Interstitial Au in 4H-SiC (space group P63mc) (4H polytype, charge -1, on the Si site with 4 C at 1.88 to 1.89 Å) was studied in r²SCAN (remark: such values missed their lab check), where its initial-state C 1s binding-energy shift from the perfect crystal (mean over 2 atoms 1.9 Å from the defect's centre) equals 0.06 eV, its initial-state C 1s binding-energy shift from the perfect crystal (one atom 2.7 Å from the defect's centre) equals -0.93 eV, its initial-state C 1s binding-energy shift from the perfect crystal (one atom 2.8 Å from the defect's centre) equals -1.06 eV, its initial-state C 1s binding-energy shift from the perfect crystal (one atom 2.9 Å from the defect's centre, the lower in value of 2 sorts there) equals -0.23 eV, its initial-state C 1s binding-energy shift from the perfect crystal (one atom 2.9 Å from the defect's centre, the higher in value of 2 sorts there) equals 0.97 eV and its initial-state C 1s binding-energy shift from the perfect crystal (mean over 2 atoms 5.3 Å from the defect's centre) equals -0.54 eV.